Simulation summary

Compound  Space group  System  Method  Result  experiment
rutile (TiO2)  -  (001) facet, 5.9 Å slab  LDA  calculated lowest direct band-gap energy E_dir 2.594 eV  bulk TiO2 (rutile, P42/mnm): smallest direct gap = 3.2 eV
ZrTiCS  R3m  (11-20) surface, 6.7 Å film  RPBE  vacuum work function 3.27 eV  -